DFT-HSE06 run on zinc-blende GaP in F-43m, Hg on Ga's site, charge 0, spin 1/2, about Cs symmetry, nucleus: P with 4 Ga at 2.36 Å, 7.84 Å from the atom with the most spin, mean of 2 alike (remark: probably depends on the cell's size; sensitive to the k-mesh; the isotropic part lacks core polarization) finished: isotropic ³¹P hyperfine coupling constant = 7.84 MHz, b(³¹P) (A∥ = a + 2b) = 9.53 MHz